Computed values

Crystal  System  Functional  Remark  Net Al growth per cycle (100 °C) [atoms/nm²]  Net Cu growth per cycle (100 °C) [atoms/nm²]  Net Al growth per cycle (200 °C) [atoms/nm²]  Net Cu growth per cycle (200 °C) [atoms/nm²]
thermal ALD of CuAl on Al/Cu-terminated η2-CuAl(001) (axes b < c < a) from Cu(P(CH3)3)(acac), then Al(CH3)2Cl, then H2  doses: 10 Pa for 2 s then 100 Pa for 10 s then 100 Pa for 10 s, with 5 s purges, acac: acetylacetonate  a mean-field microkinetic model on rev-vdW-DF2 (worse than guessing on published processes)  this model missed its lab check; growth from the precursor alone may be false; the model has no sink for the precursor's carbon, so any that stays limits growth; saturation is unsure, as dense layers rebuild the surface; no growth of CuAl, with solid Al2O3 favoured; that may be false, as this functional puts deposition too far uphill  0.00  0.00  0.00  0.00